Computed values

## SrBe₂As₂ in I4/mmm
PBEsol results
K0: 66 GPa

## Ag₃SO₄F in P4̄3m
PBEsol results
K0: 75 GPa